Simulation summary

According to ωB97X-D3(BJ), gaseous SnCl3(acac)⁺ (doublet, cation of: (acetylacetonato)trichlorotin) has a smallest Cl-Sn-O angle of 81 degrees, a largest Cl-Sn-O angle of 164 degrees and a O-Sn-O angle of 76 degrees.
According to r2SCAN+rVV10, one HF molecule in hydrogenated amorphous carbon (a-C:H) with 36% H (modelled as C96H54) (at one cell's bottleneck, in a ring of 21 C atoms, centred 1.37 Å from the nearest atom of the undisturbed glass, closest contact H to H 1.56 Å) (remark: the glass is a bond-switching model) has a length of the hop over the barrier of 5.0 Å, a largest net move of an atom of the glass in the hop over the barrier of 0.3 Å, a barrier of that single hop from its shallower side (at coarser settings) of 0.92 eV and a barrier of that single hop from its deeper side (at coarser settings) of 1.16 eV.